Simulation summary

Ge2GaSbSe5 (R3m) | optB86b-vdW | electronic DOS in a window of about ±0.2 eV centered on the Fermi energy 0.257 states/eV per atom
V3Mo2Rh (P4/mmm) | rev-vdW-DF2 | electronic DOS in a window of about ±0.2 eV centered on the Fermi energy 0.859 states/eV per atom
SrIn4Bi2 (C2/m) | DFT-r2SCAN | electronic DOS in a window of about ±0.2 eV centered on the Fermi energy 0.487 states/eV per atom
V2Ni (P-3m1) | DFT-r2SCAN | electronic DOS in a window of about ±0.2 eV centered on the Fermi energy 1.417 states/eV per atom
Ni3In (P63/mmc) | DFT (LDA) | electronic DOS in a window of about ±0.2 eV centered on the Fermi energy 1.131 states/eV per atom | electron spin polarization in an energy window around EF -40.39 % | largest local magnetic moment (spin contribution) 0.165 Bohr magnetons
ZrHf3N4 (I4/mmm), lattice fixed to that of ZrTi3N4 | HSEsol | electronic DOS in a window of about ±0.2 eV centered on the Fermi energy 0.228 states/eV per atom
Ta2MoCr (Fm-3m) | DFT-r2SCAN | electronic DOS in a window of about ±0.2 eV centered on the Fermi energy 0.872 states/eV per atom | average band velocity magnitude at EF 5.424 10⁵ m/s
InAl2NAs2 (Cm) | MN15-L | electronic DOS in a window of about ±0.2 eV centered on the Fermi energy 0.038 states/eV per atom
YAuSi (P-6m2) | DFT-r2SCAN (remark: doubtful: it relaxed to a cell whose proportions differ from the given one's by over 8%) | electronic DOS in a window of about ±0.2 eV centered on the Fermi energy 0.486 states/eV per atom | average band velocity magnitude at EF 5.349 10⁵ m/s | Hill shear modulus 50.19 GPa | polycrystalline Young's modulus (Hill) 129.9 GPa | elastic constant C11 216.4 GPa | elastic constant C12 99.37 GPa
Mn3Pd (Pm-3m) | HISS | electronic DOS in a window of about ±0.2 eV centered on the Fermi energy 0.339 states/eV per atom | electron spin polarization in an energy window around EF -44.55 % | largest local magnetic moment (spin contribution) 3.937 Bohr magnetons
Mg2CuGa3 (Pmm2) | rMS-RPBEl | electronic DOS in a window of about ±0.2 eV centered on the Fermi energy 0.330 states/eV per atom
LuAuSi (P63/mmc) | DFT-r2SCAN (remark: doubtful) | electronic DOS in a window of about ±0.2 eV centered on the Fermi energy 0.309 states/eV per atom
Zr2TiNb6 (Fmmm), P = 3 GPa | DFT-HSE06 | electronic DOS in a window of about ±0.2 eV centered on the Fermi energy 1.164 states/eV per atom
BaCu2Al (P63/mmc) | DFT-PBEsol | electronic DOS in a window of about ±0.2 eV centered on the Fermi energy 0.562 states/eV per atom | Hill shear modulus 20.54 GPa | polycrystalline Young's modulus (Hill) 54.71 GPa | elastic constant C11 118.6 GPa | elastic constant C12 48.46 GPa | elastic constant C13 24.36 GPa
NbRu2Cu (Fm-3m) | vdW-DF-cx | electronic DOS in a window of about ±0.2 eV centered on the Fermi energy 1.144 states/eV per atom | average band velocity magnitude at EF 3.281 10⁵ m/s
Ba2Au (R-3m) | LDA (VWN) | electronic DOS in a window of about ±0.2 eV centered on the Fermi energy 0.868 states/eV per atom | average band velocity magnitude at EF 4.054 10⁵ m/s